DFT results

r2SCAN+rVV10 with dielectric-dependent hybrid r2SCAN band edges predicts that F-43m SiGe(110) on P-4m2 Ga2AsP(100) [zincblende (110)], fit 3 (remark: this method missed its lab check) has a valence offset (film less substrate) of 0.52 eV and a conduction offset (film less substrate) of -0.31 eV.
r2SCAN+rVV10 predicts that BiOF(001) (P4/nmm) with a SrTiO₃(100) (Pm-3m) overlayer has a work of separation of 1.55 J/m², a shortest distance across of 2.06 Å and an interface dipole of 0.54 eV.
r2SCAN+rVV10 with HSE06 band edges gives Ti₂AlC(0001) (P6₃/mmc)/Ta₃N₅(001) (Cmcm) (remark: this method failed a lab check: a barrier's change between two metals on one substrate) an electron barrier of 0.01 eV and a hole barrier of 2.23 eV.
r2SCAN with HSE06 band edges predicts that AuGa₂ on a 3C-SiC(001) substrate (remark: this method failed its lab check) has an electron barrier of 0.56 eV and a hole barrier of 1.67 eV.
r2SCAN with HSE06 band edges predicts that HfSi2 on AlP(001) (remark: this method failed a lab check: a barrier's change between two contacts on one III–V crystal; this method failed a lab check: a barrier's change between two nitrides or other such compounds on Si or Ge) has an electron barrier of 0.58 eV and a hole barrier of 1.67 eV.
DFT (r2SCAN) predicts that amorphous Y0.7Al0.3O1.5 on GaN (remark: a learned potential made the glass) has an insulator density of 4.474 g/cm³ and an insulator's optical permittivity of 3.484.
r2SCAN+rVV10 with HSE06 band edges gives YbIn(110) (Pm-3m)/ZrSe₃(001) (P2₁/m) (remark: this method failed a lab check: a barrier's change between two metals on one substrate) an electron barrier of -0.01 eV and a hole barrier of 0.96 eV.
a dielectric-dependent hybrid + SOC gives the PbSnO₃/Pb₀.₅Ba₀.₅TiO₃ heterojunction on PbSnO₃(001) a hole barrier from the first layer into the second of -0.041 eV, a theoretical first layer's gap of 3.003 eV and a theoretical second layer's gap of 2.653 eV.
r2SCAN+rVV10 predicts that Y₂Si₂O₇(010) (C2/m) with a Pt₅Se₄(001) (P2₁/c) overlayer has a shortest distance across of 2.26 Å and an interface dipole of 1.55 eV.
r2SCAN+rVV10 predicts that Si₃N₄(10-10) (P31c) with a PtP₂(110) (Pa-3) overlayer has a work of separation of 1.95 J/m², a shortest distance across of 1.68 Å and an interface dipole of 0.46 eV.
r2SCAN+rVV10 gives Pnma YF3(111) on F-43m ThNiSn(110) a work of separation of 1.17 J/m², a shortest distance across of 2.39 Å and an interface dipole of -0.57 eV.
HSE06 + SOC gives the GaSb₀.₆₈₇₅As₀.₃₁₂₅/Al₀.₇₅In₀.₂₅Sb heterojunction on GaSb(001) an electron barrier from the first layer into the second of 0.780 eV, a hole barrier from the first layer into the second of 0.182 eV, a theoretical first layer's gap of 0.300 eV and a theoretical second layer's gap of 1.262 eV.
r2SCAN+rVV10 gives YF₃(010) (Pnma) with a RuO₂(100) (P4₂/mnm) overlayer a shortest distance across of 2.07 Å and an interface dipole of -0.32 eV.
hybrid DFT (HSE06) gives CuAlTe₂(110) (I-42d) covered by CdSnAs₂(110) (I-42d) (remark: not checked against measurements) a valence offset (film less substrate) of 0.07 eV and a conduction offset (film less substrate) of -1.86 eV.
r2SCAN+rVV10 with HSE06 band edges predicts that Ir(111) (Fm-3m)/CaO(100) (Fm-3m) (remark: this method failed a lab check: a barrier's change between two metals on one substrate) has an electron barrier of 2.81 eV and a hole barrier of 2.50 eV.
r2SCAN+rVV10 with HSE06 band edges predicts that Pnma YCuS2(100) on Pnma CuSbS2(001) has a valence offset (film less substrate) of -0.36 eV and a conduction offset (film less substrate) of 0.65 eV.
r2SCAN+rVV10 gives SnSe(100) (Pnma) with a NiAl(110) (Pm-3m) overlayer a shortest distance across of 2.55 Å and an interface dipole of 0.64 eV.
r2SCAN+rVV10 with HSE06 band edges gives 4H SiC(11-20) covered by Li₂O(111) (Fm-3m) a valence offset (film less substrate) of -1.08 eV and a conduction offset (film less substrate) of 2.44 eV.
r2SCAN with HSE06 band edges gives Tl on Ga2AsSb(110) (remark: this method failed a lab check: a barrier's change between two contacts on one III–V crystal; this method failed a lab check: a barrier's change between two nitrides or other such compounds on Si or Ge) an electron barrier of 0.19 eV and a hole barrier of 0.22 eV.
r2SCAN+rVV10 gives Cu₂SiS₃(010) (Cc) with a ZrO₂(110) (Fm-3m) overlayer a work of separation of 1.80 J/m², a shortest distance across of 1.65 Å and an interface dipole of -2.89 eV.
r2SCAN+rVV10 predicts that ML MoS₂ with a ZrO₂(101) (P4₂/nmc) overlayer (remark: it rests on a soft mode; an idealized interface; this method failed its lab check) has an inverse interface capacitance with relaxed ions of 10.2 m²/F and an added equivalent oxide thickness with relaxed ions of 3.5 Å.
hybrid DFT (HSE06) gives substitutional As on the Ge site at the GeO₂/Ge(001) interface (1.55×10¹⁴ cm⁻²) (remark: a nearly equal site gives another shift; energies inside the oxide are probably several eV too high; an idealized interface; this method failed its lab check) an energy relative to the main interface site (in place of Ge, in the interior of Ge) of 0.07 eV, an energy relative to the main interface site (in place of Ge, in the second atomic layer of Ge) of 0.00 eV and an energy relative to the main interface site (in place of Ge, in the interior of GeO2) of 2.24 eV.
r2SCAN+rVV10 gives F-43m AlAs(110) on Fd-3m Ge(110) (remark: this method missed its lab check) a conduction offset (film less substrate) of 0.14 eV. As measured, the interface of Ge with AlAs has a conduction band offset of 0.55 eV (AlAs's edge is the higher, 300 K).
r2SCAN with hybrid band edges predicts that the interface between a-Hf₀.₉Si₀.₁O₁.₇₁N₀.₁₉ and GaN (remark: a learned potential made the glass) has a hole barrier of 0.478 eV.
r2SCAN+rVV10 with HSE06 band edges predicts that AgAlS₂(110) (I-42d) covered by KAlF₄(102) (P4/mbm) has a valence offset (film less substrate) of -4.56 eV and a conduction offset (film less substrate) of 1.95 eV.
DFT (r2SCAN) predicts that ZrMo₂ on an O-terminated diamond(110) substrate has an interface energy of -2.44 J/m².
r2SCAN+rVV10 predicts that rock salt-structured ScN(001) covered by In(101) (remark: this method failed its lab check) has a work of separation of 1.05 J/m², a work of adhesion (at most twice the metal's surface energy) of 1.03 J/m² and a contact angle of 0 degrees.
r2SCAN+rVV10 predicts that MoS₂(0001) (R3m) with a SrBi₂Ta₂O₉(110) (Cmc2₁) overlayer has a work of separation of 0.33 J/m², a shortest distance across of 2.78 Å and an interface dipole of 0.14 eV.
r2SCAN with HSE06 band edges predicts that Cr₃Ge on a GaAs(001) substrate (remark: this method failed its lab check) has an electron barrier of 0.76 eV and a hole barrier of 0.46 eV.
DFT (r2SCAN) gives YIr₂ on a BP(001) substrate an interface energy of 1.19 J/m².
r2SCAN+rVV10 gives In(101) on La2SiO5(−101) (X1 oxyorthosilicate structure) a spacing of 2.28 Å.
r2SCAN+rVV10 gives ML BiOBr/HfTe₂ a unrelaxed work of separation of 0.207 J/m², a spacing of 3.55 Å, a work function of the contact of 4.860 eV and a change of vacuum level on adding the sheet of -0.031 eV.